With r²SCAN on r²SCAN+rVV10 geometries, we obtain for a free-standing (100) slab of antipolar orthorhombic (Pbca) Hf0.5Zr0.5O2 with 6 cation layers (hkl for a 10.0 × 5.2 × 5.1 Å cell, Hf/Zr planes alternating, +2 O (peroxide) per face per 27 Å²) (remark: not checked against measurements; the bare film is only metastable) an energy change from the bare film (per O added as a peroxide, taking up O2, negative if favorable) of 0.163 eV.
Calculations on a polar o-phase (Pca21) HfO2 (001) film with 3 layers of metal ions and vacuum on both sides (polar axis: c, cell area: 26 Å², adsorbed H2O: 2 per face, H⁺ moved from positive to negative face: 1) with r²SCAN+rVV10 (remark: not checked against measurements; the bare film is only metastable) yield an energy change from the bare film (per cell, taking up H2O, negative if favorable) of -9.403 eV.
With one-shot HSE06 on r²SCAN+rVV10 orbitals and geometries, we obtain for a polar o-phase (Pca21) ZrO2 (001) film with 6 layers of metal ions and vacuum on both sides (polar axis along c, N-for-O substitution on the positive face and H⁺ adsorption on the negative face, 1 of each per 27 Å² cell) (remark: not checked against measurements; rough, as the bare film leaves this phase) an energy change from the bare film (per pair of charges put on the faces, taking up NH3 and giving off H2O, negative if favorable) of 2.923 eV.